Calculated properties

hybrid DFT (HSE06) run on FeNi2GeO6 (R3, #146), substitutional antimony impurity at the germanium site (Sb_Ge), on 1 of 4 sublattice sites (remark: doubtful: the cells may differ in a second way, such as a distortion that only some of them made, so their differences needn't come from the stated change) finished: density of states within about 0.4 eV of the Fermi energy = 0.001 states/eV per atom